Calculated properties

polar o-HfO$_2$ with 3.12% of the cations replaced by Ca and 1.56% of the O sites left vacant as compensation, (001)-oriented film at +3% biaxial strain, single Hf$_{31}$CaO$_{63}$ special quasirandom structure / r2SCAN+rVV10 / crystal density: 9.829 g/cm^3 / effective frequency of the polar phonons: 268 cm^-1
polar o-Hf$_{0.5}$Zr$_{0.5}$O$_2$ with 12.5% of the cations replaced by Gd and 3.12% of the O sites left vacant as compensation, (111)-oriented film at +2% biaxial strain, single Hf$_{14}$Zr$_{14}$Gd$_4$O$_{62}$ special quasirandom structure / r2SCAN+rVV10 (remark: the polar phase is strongly distorted) / crystal density: 7.999 g/cm^3 / effective frequency of the polar phonons: 236 cm^-1
Ta$_2$N (space group P$\bar{3}$m1), randomly distributed substitutional O on N sites, defect-to-lattice-site ratio 12.1:100, corresponding to 36% of the nitrogen positions / PBEsol (remark: a cell changed shape, which a film might not allow) / crystal density: 16.0 g/cm^3 / ΔV/V$_0$ vs. the defect-free crystal with equal site count (uncertainty ≥ 0.5 percentage points): -1.0 %
wurtzite GaN with Sr on 12.5% of the cation sites and Hf on 12.5% of the cation sites, stress-free, one quasi-random Ga36Sr6Hf6N48 cell / r2SCAN+rVV10 / crystal density: 6.486 g/cm^3 / effective polar phonon frequency perpendicular to the c axis: 476 cm^-1 / effective polar phonon frequency along c: 447 cm^-1